Computed values

At the DFT-HSE06 level, Rb2LiIrCl6 in I4/m (remark: doubtful) shows a formation energy of -1.51 eV per atom.
According to DFT-PBEsol, Li4In3Ga in P4/mmm has a volume of 17.8 Å³ per atom.
At the DFT-r2SCAN level, SrSbAsO6 in P312 shows a computed band gap of 3.91 eV.
According to DFT-r2SCAN, SnSi3O8 in Immm has a computed band gap of 4.56 eV.
According to DFT-HSE06, InGaAl2Sb2As2 in Cm (+3.6% axial strain along [010] at fixed cross-section) has a computed band gap of 0.86 eV.
At the DFT-HSE06 level, K4IClBr2 in I-4 (+2.25% biaxial strain in the (001) plane) shows a computed band gap of 4.98 eV.
At the DFT (LDA) level, Ru2PdPtO8 in Immm shows a formation energy of -1.16 eV per atom.
At the DFT-PBEsol level, Zr2Pt3In2 in R-3m (remark: without LO-TO splitting) shows a highest zone-center phonon of 194 cm⁻¹.